{"formula": "NiAuIn2", "sg": "P4/mmm", "case": "at 10 GPa", "xc": "MACE-MPA-0 (machine-learned potential)", "lowest optical phonon at the zone centre (negative if imaginary) [cm⁻¹]": 56.19}